Compound  Symmetry  System  Theory  Result
BiZr4Te3  P-6m2  (10-11) surface  r2SCAN+D4  surface energy per unit area 1.0 J/m^2
V₅₄O  P4̄m2  spin polarisation off  r2SCAN  enthalpy of formation -0.1 eV atom⁻¹